DFT results

At the DD-RSH-CAM level, the H interstitial in BiSb₃Se₆ (No. 11) shows a transition level (+/-) above Ev of 0.58 eV and a transition level (+/-) below Ec of 0.18 eV.
At the r²SCAN+rVV10 with HSE06 band edges level, a missing Zn atom in Zn₂TeSe (No. 115) shows an acceptor level (0/-) above Ev of 0.17 eV, an acceptor level (0/-) below Ec of 1.82 eV, a double acceptor level (-/2-) above Ev of 0.71 eV and a double acceptor level (-/2-) below Ec of 1.28 eV.